diamond cubic Si (Fd-3m), Sn on Si's site, neutral; r2SCAN; tin–silicon distance for the 4 closest silicon neighbors: 2.53 Å; Sn–Si bond-stretching force constant (4 nearest Si neighbours): 8.0 eV/Å²
pristine (111) facet of Cu, ordered monolayer of the carboxylic acid C13H10O2 (R-COOH → RCOO* + ½ H2, R = biphenyl-4-yl), coverage 4.55 molecules nm⁻², 2 per surface cell; BEEF-vdW on rev-vdW-DF2 geometries (remark: not checked against measurements); reaction energy per molecule relative to the uncoated surface and gas-phase molecules (negative = favorable): -0.94 eV; work function of the surface without the monolayer: 4.99 eV
rock salt Al0.83Sc0.17N with Y on 16.7% of the cation sites, stress-free, one quasi-random Al32Sc8Y8N48 cell; r2SCAN+rVV10; effective coordination number of N: 5.4; average first-shell bond length of N: 2.110 Å
perovskite BaTiO3 with 1 Ca for Ti and 1 O vacancy in 8 formula units, lowest arrangement found, stress-free, space group P1, pseudocubic axes a ≤ b ≤ c, single domain at 0 K and fixed strain; PBEsol (remark: the same calculation in r2SCAN+rVV10 missed its lab check; a lower form of the perovskite cell exists; a very soft mode makes the permittivity uncertain along one axis; functionals give different space groups; the cell is polar, so this may be a frozen ferroelectric's response); min. principal dielectric constant (static): 22.8; intermediate principal component of the diagonalized static dielectric tensor: 26.3; static dielectric constant εs (largest principal component): 292